Within r2SCAN, TaNbS [P4/nmm, no. 129] is found to have an enthalpy of formation of -0.77 eV per atom.

Ba$_{2}$GdUO$_{6}$ [C2/m, no. 12] was studied in r2SCAN+U, where its enthalpy of formation equals -3.56 eV per atom.

ScAuIn [P6$_{3}$/mmc, no. 194] was studied in r2SCAN, where its enthalpy of formation equals -0.69 eV per atom.

V$_{5}$Mo$_{4}$Zn [P4/mmm, no. 123] was studied in r2SCAN, where its enthalpy of formation equals -0.09 eV per atom.

Within r2SCAN, BaY$_{2}$Mg$_{9}$ [R$\bar{3}$m, no. 166] is found to have an enthalpy of formation of -0.08 eV per atom.

Within r2SCAN, LaSc3 [P-6m2] is found to have an enthalpy of formation of 0.09 eV per atom.

ScZrNiIr [F$\bar{4}$3m, no. 216] was studied in r2SCAN, where its enthalpy of formation equals -0.75 eV per atom.

K$_{2}$GdIrO$_{6}$ [Fm$\bar{3}$m, no. 225] was studied in r2SCAN, where its enthalpy of formation equals -1.85 eV per atom.

Within r2SCAN, La$_{3}$Co$_{2}$In$_{3}$ [C2/m, no. 12] is found to have an enthalpy of formation of -0.40 eV per atom.

Within r2SCAN+rVV10, AlNS$_{2}$Cl$_{6}$ [P2$_{1}$/m, no. 11] is found to have an enthalpy of formation of -0.85 eV per atom.

MoNi2Rh [Pmmn] was studied in r2SCAN, where its enthalpy of formation equals -0.10 eV per atom.

YbZr$_{2}$Ru$_{3}$ [P4/mmm, no. 123] was studied in r2SCAN, where its enthalpy of formation equals -0.55 eV per atom.